Simulation summary

Au2 Sr1 Zn2 (100) (P4/nmm), 6.8 Å film / GAM / work function Φ: 3.4 eV